Calculated properties

PtN2O2 (No. 166), uniaxially strained by +2.4% along [1-100] by MACE-MPA-0+D3(BJ) (machine-learned potential) (remark: doubtful: it relaxed to a cell whose proportions differ from the given one's by over 8%) → energy relative to the unstrained cell 4.261 meV/atom, uniaxial stress, positive in tension 3.904 GPa